Computed values

r2SCAN+rVV10 run on Ca12Bi4PN3 [Im-3m] finished: energy separation between the two highest valence bands = 0.00 eV
r2SCAN meta-GGA run on CaRuF5 [C2/c] finished: average spin moment per Ru atom including induced moments = 1 μ_B